Simulation summary

C14H20Cl2N4O4 (space group P-1, no. 2); r2SCAN+rVV10; electron density-of-states effective mass 13 m0; effective density of states for electrons at room temperature 1.2e+21 per cm³; gap to the next-higher conduction band 1.18 eV; effective mass of holes 15 m0; hole density-of-states effective mass 12 m0; effective density of states in the valence band at room temperature 1e+21 per cm³
RuSbAs (space group P21/c); DFT (r2SCAN); electron density-of-states effective mass 1.4 m0; effective density of states for electrons at room temperature 4.3e+19 per cm³; gap to the next-higher conduction band 0.40 eV; effective mass of holes 0.68 m0; hole density-of-states effective mass 1.1 m0; effective density of states in the valence band at room temperature 3e+19 per cm³
AcNO4 (space group Pmmn, no. 59); DFT (r2SCAN); electron density-of-states effective mass 10 m0; effective density of states for electrons at room temperature 8.2e+20 per cm³; gap to the next-higher conduction band 0.54 eV; effective mass of holes 2.8 m0; hole density-of-states effective mass 3.2 m0; effective density of states in the valence band at room temperature 1.4e+20 per cm³
HfCrFeAl (space group F-43m); DFT (r2SCAN); electron density-of-states effective mass 5.5 m0; effective density of states for electrons at room temperature 3.2e+20 per cm³; energy of the next same-spin conduction band above the lowest conduction band 0.17 eV; energy of the opposite-spin conduction band minimum above the CBM 0.06 eV; effective mass of holes 0.80 m0; hole density-of-states effective mass 0.95 m0
layered FFeNa2O4P; r2SCAN+U; electron density-of-states effective mass 1.8 m0; effective density of states for electrons at room temperature 5.8e+19 per cm³; energy of the next same-spin conduction band above the lowest conduction band 0.00 eV; energy of the opposite-spin conduction band minimum above the CBM 0.15 eV; effective mass of holes 20 m0; hole density-of-states effective mass 10 m0
Ba2AlMoO6 (space group C2/m); r2SCAN+U; electron density-of-states effective mass 6.3 m0; effective density of states for electrons at room temperature 4e+20 per cm³; energy of the next same-spin conduction band above the lowest conduction band 0.05 eV; effective mass of holes 9.8 m0; hole density-of-states effective mass 12 m0; effective density of states in the valence band at room temperature 1e+21 per cm³
Sm2O3 (space group P-3m1); DFT (r2SCAN); electron density-of-states effective mass 1.2 m0; effective density of states for electrons at room temperature 3.5e+19 per cm³; gap to the next-higher conduction band 1.55 eV; effective mass of holes 1.5 m0; hole density-of-states effective mass 1.6 m0; effective density of states in the valence band at room temperature 5e+19 per cm³
BiBrCdS2 (space group C2/m, no. 12); DFT (r2SCAN); electron density-of-states effective mass 0.84 m0; effective density of states for electrons at room temperature 1.9e+19 per cm³; gap to the next-higher conduction band 0.40 eV; effective mass of holes 1.1 m0; hole density-of-states effective mass 1.3 m0; effective density of states in the valence band at room temperature 3.6e+19 per cm³
O4ScV (space group Cmcm, no. 63); DFT (r2SCAN); electron density-of-states effective mass 1.3 m0; effective density of states for electrons at room temperature 3.8e+19 per cm³; gap to the next-higher conduction band 0.36 eV; effective mass of holes 2.4 m0; hole density-of-states effective mass 8.3 m0; effective density of states in the valence band at room temperature 6e+20 per cm³
GdLiPo2 (space group R-3m, no. 166); r2SCAN+rVV10; electron density-of-states effective mass 0.76 m0; effective density of states for electrons at room temperature 1.7e+19 per cm³; energy of the next same-spin conduction band above the lowest conduction band 0.33 eV; effective mass of holes 0.52 m0; hole density-of-states effective mass 1.2 m0; effective density of states in the valence band at room temperature 3.2e+19 per cm³
Cs2C3HO3N3·2H2O (space group Imm2, no. 44); DFT (r2SCAN); electron density-of-states effective mass 3.5 m0; effective density of states for electrons at room temperature 1.6e+20 per cm³; gap to the next-higher conduction band 0.45 eV; effective mass of holes 11 m0; hole density-of-states effective mass 16 m0; effective density of states in the valence band at room temperature 1.6e+21 per cm³
Ca2AgGaF8 (space group Cmmm); DFT (r2SCAN); electron density-of-states effective mass 0.62 m0; effective density of states for electrons at room temperature 1.2e+19 per cm³; gap to the next-higher conduction band 2.84 eV; effective mass of holes 4.1 m0; hole density-of-states effective mass 10 m0; effective density of states in the valence band at room temperature 7.9e+20 per cm³